DFT results

r2SCAN gives a neutral Si vacancy in CoAlSi [P21/m] (Si-rich) (remark: ends as Co on Si's site beside a vacancy of Co) a formation energy E_f of 2.02 eV.
r2SCAN predicts that a (-111)-oriented surface of Ag2BiS3 [P-1, no. 2] (outermost layer AgBi, subsurface 2 S) has a γ_surf of 0.25 J/m^2.
r2SCAN gives a (10-11)-oriented surface of LaPd2Ga3 [P6/mmm, no. 191] (outermost layer half a plane of Ga, subsurface Pd) a directionally averaged tensile surface stress of 0.7 N/m.
HSE06 gives indium hopping between interstitial positions in zircon-type hafnium silicate [I41/amd, no. 141] (q = +1) a migration energy barrier along the [0 0 1] direction of 0.28 eV.
r2SCAN predicts that a (0001)-oriented surface of Lu2CoAl3 [P63/mmc, no. 194] (outermost layer Lu, subsurface Co and, on the other side, outermost layer 3 Al, subsurface Lu) has an average surface formation energy of 1.80 J/m^2 and a mean direction-averaged surface stress (tensile positive) of 1.8 N/m.
r2SCAN with HSE06 band edges gives O(i) in zinc metavanadate [Pbcn, no. 60] (remark: further charges may be stable) a zero-phonon line (ZPL) for electron capture at q = +1 of 1.93 eV, a lattice relaxation energy for electron capture by the +1 charge state of 0.96 eV, an average phonon energy for electron capture in charge state +1 of 72 meV, a lower bound on the Huang–Rhys factor S for electron capture in charge state +1 of 13.3, a classical barrier for electron capture by multiphonon emission at a center of charge +1 of 0.25 eV and a luminescence band maximum for radiative capture of an electron by the defect with charge +1 of 0.97 eV.
HSE06 gives B on C's site next to interstitial H in 3C-SiC [F-43m] an ε(1+/0) − Ev of 0.01 eV and an Ec − ε(1+/0) of 2.21 eV.
r2SCAN+rVV10 predicts that AlSbSe4 [C2/m, no. 12] has an E_exf per unit area of 16.6 meV Å⁻², an E_exfol/atom of 66 meV/atom, an exfoliation energy for a more favorable stacking order of 18.4 meV Å⁻², a density of states D(EF) of the free-standing layer of 0.24 per eV per atom and a monolayer band overlap of 0.21 eV.